Computed values

ilmenite-type sodium niobate, (10-11)-oriented surface, 17.7 Å film by PBEsol -> electron affinity (EA) 2.69 eV
BiSbTe3, sheet by r2SCAN+D3(BJ) (remark: doubtful) -> electron affinity (EA) 4.42 eV
theta-alumina, (100)-oriented surface, 11.6 Å film by HSE06+D3(BJ) -> electron affinity (EA) 2.24 eV [lab value: Al2O3 (phase not stated): electron affinity 1.92 eV]
AlN (aluminum nitride) (F-43m), (110)-oriented surface, 6.2 Å film by PBE+D3(BJ) -> electron affinity (EA) 3.31 eV [lab value: AlN (P63mc): electron affinity 1.9 eV]